First-principles data

At the PET-OMAD-S (machine-learned potential) level, a lead atom occupying a gallium lattice site in hexagonal LaGaAl in P6_3/mmc (1 of 8 replaced) shows a ΔE_sub of 0.3 eV.